Formula & Space group & System & Functional & Remark & Result \\
\hline
MnFe2PdNi12 & R-3m & - & DFT-PBEsol & - & mean density of states in a window of roughly ±0.4 eV centred on E_F 1.057 states/eV per atom; spin polarization around the Fermi energy -40.47 %; maximum site-projected spin moment 2.917 μB \\
rhombohedral Sc4Y3N7 & R3m & - & HSEsol & - & computed direct gap E_g,dir 1.653 eV \\
tetragonal NbSnSr2O6 & P4/mmm & at 9 GPa & PET-OMat-S (machine-learned potential) & - & cell volume per atom 13.2 Å³ per atom \\
monoclinic Sn2SSe & P21/c & - & PET-MAD-S 1.6 (machine-learned potential) & doubtful: it relaxed to a cell whose proportions differ from the given one's by over 8% & formation energy -0.48 eV/atom \\
tetragonal Al2Mo & P4/mmm & +1.5% biaxial strain in the (001) plane & EAM (force field) & - & softest optical mode frequency at q = 0 (negative if unstable) -50.54 cm-1 \\
cubic Ca3PI3 & Pm-3m & - & PBEsol+D3(BJ) & - & CBM effective mass 0.37 m0 \\
rhombohedral Zn4CdS5 & R3m & - & Stillinger-Weber (force field) & - & softest optical mode frequency at q = 0 (negative if unstable) 46.93 cm-1 \\
Ru4GeP & P4mm & - & PET-OMat-S (machine-learned potential) & - & softest optical mode frequency at q = 0 (negative if unstable) 107.6 cm-1 \\
Pb3CGe2 & P3m1 & - & DFT (LDA) & - & formation energy 0.80 eV/atom \\
WS2 & - & sheet, +1% uniaxial strain along a shortest lattice vector & Stillinger-Weber (force field) & without LO-TO splitting & top zone-centre optical mode 486 cm-1 \\
hexagonal Ni4GeSi & P-6m2 & - & DFT-PBEsol & - & formation energy -0.46 eV/atom \\
rhombohedral FeNi & R-3m & - & PET-OMat-S (machine-learned potential) & - & formation energy 0.00 eV/atom \\